Calculated properties

[transition-state theory on optB88-vdW//r2SCAN+rVV10] bare C54-TiSi2(001), tetrakis(dimethylamido)hafnium adsorbed on a full inhibitor layer of acetylacetone (enol) (bound by Hacac → C5H7O2* + H*; 2.6 per nm²), less one molecule per cell,, 1.57 nm² cell, gas at 10 Pa (remark: not checked against measurements; the slab has a lower form; with estimated vibrations): log₁₀ of the equilibrium fractional surface coverage of the undissociated molecule at 250 °C, reactions excluded = 0.0
[ωB97M-V/C-PCM//B3LYP-D4] aqueous-phase hydrolysis of the Si–O linkage in Si(OSiH3)2(CH3)-OSiH3, a cluster mimicking a low-dielectric-constant organosilicate, with the assistance of H3PO4, 1 M etchant, 3 more waters treated explicitly, direct channel with no intermediate adduct, distinct from the lowest-lying path found (remark: this method missed its lab check): Gibbs energy of activation at 25 °C taken as the largest increase from the reactants or any preceding minimum = 116.7 kJ/mol
[r2SCAN+rVV10//rev-vdW-DF2] elementary step HCO* → CO* + H* on the Si-terminated (011) surface of IrSi (axes b < a < c) (remark: the same calculation in rev-vdW-DF2 missed its lab check): barrier height from the adsorbed reactant to the transition state = 1.13 eV
[optB88-vdW//rev-vdW-DF2] the reaction Ni(CH3N(CH3)CH2C(CH3)O)* → Ni* + CH3N(CH3)CH2C(CH3)O* on Al/Ni-terminated NiAl(110) (remark: the same calculation in rev-vdW-DF2 missed its lab check): barrier height from the adsorbed reactant to the transition state = 1.00 eV
[harmonic transition-state theory on rev-vdW-DF2] Cl loss from SiCl3N(C(CH3)(NCH3))(CH3)* to give SiCl2N(C(CH3)(NCH3))(CH3)* + Cl* on the Ru/Si-terminated (110) facet of RuSi (CsCl prototype) (remark: this method missed its lab check on barriers): log10 of the reverse rate constant in s⁻¹ at 300 °C, per site at unit coverages = -5.2, log10 of the reactive sticking coefficient at 300 °C = -7.7
[r2SCAN] Ni3Al (Pm-3m), O migration by the interstitial mechanism, at the highest saddle for diffusion in three dimensions, O next to 1 Al and 3 Ni (remark: run without spin, though r2SCAN would give the crystal moments; rough, from a coarse k-mesh): relaxation volume = 11.4 Å3
[r2SCAN ΔSCF on r2SCAN+rVV10 geometries] (101)-oriented α-cristobalite SiO2 with 4.9 × 10¹⁴ surface F atoms/cm², surface Si atom (bonded to 4 O; 2.4 Å below the surface's top heavy atom; one of 4 alike) (remark: its lab check passed, but had no case like this): Si 2p3/2 ionization potential (IP, relative to vacuum, aligned to one experimental line) = 109.81 eV, Si 2p3/2 relative binding energy (substrate line set to zero) = 0.03 eV, Si 2p3/2 BE shift from the substrate line (initial-state part only) = 0.00 eV, Si 2p3/2 core-level shift from the substrate line (final-state part only) = 0.03 eV
[optB88-vdW//rev-vdW-DF2] reaction Ru(cymene)(chd)* → Ru(cyclo[CH2CHCHCHCHCH])(cymene)* + H* on Ru(0001) precovered with 3.8 NH per nm², 1.59 nm² cell, chd: 1,3-cyclohexadiene, cymene: p-cymene (remark: the same calculation in rev-vdW-DF2 missed its lab check on clean surfaces' barriers; any barrier to entering the layer is left out): apparent activation barrier, referenced to the gas-phase reactant = -0.19 eV
[r2SCAN+rVV10] a shorted capacitor of wurtzite AlN (0001) between N-ended HfN(111) electrodes, 8 cation planes thick, rock-salt HfN strained to fit the film, abrupt single-domain model, planes counted from the interface that the polarization points away from (remark: not checked against measurements): Bader charge averaged over the cations in cation plane 1 = 2.40 e, Bader charge averaged over the cations in cation plane 2 = 2.39 e, Bader charge averaged over the cations in cation plane 3 = 2.40 e, Bader charge averaged over the cations in cation plane 4 = 2.40 e, Bader charge averaged over the cations in cation plane 5 = 2.40 e, Bader charge averaged over the cations in cation plane 6 = 2.40 e
[LDA] anti-aligned ZrSe2 bilayer in the AbC AcB registry, strain: +2% biaxial, stacking order: bottom → top, anions: uppercase (remark: not checked against measurements): VBM energy with the top-side vacuum level set to zero = -5.748 eV, CBM vs. vacuum (top surface) = -5.354 eV
[r2SCAN+rVV10] P4mm PbZr0.5Ti0.5O3(001) slab between two SrO-terminated SrRuO3(001) electrodes held at the same potential, 17 cation planes thick, ending in (Zr,Ti)O2, ordered alloy, cubic perovskite SrRuO3 strained to fit the film, abrupt single-domain model, planes counted from the interface that the polarization points away from (remark: not checked against measurements): g(EF) for cation layer 13 = 3.7e-05 per eV per cation, g(EF) for cation layer 14 = 4.8e-05 per eV per cation, g(EF) for cation layer 15 = 0.0011 per eV per cation, g(EF) for cation layer 16 = 0.0021 per eV per cation, g(EF) for cation layer 17 = 0.052 per eV per cation
[r2SCAN+rVV10//rev-vdW-DF2] reaction TiCpCl* → Ti(Cp)* + Cl* on Al-terminated γ-TiAl(110) (remark: this method puts whole depositions too far uphill; the energy of spin polarization is rev-vdW-DF2's; the slab's lower magnetic state isn't used): reaction energy with each species adsorbed separately = 0.34 eV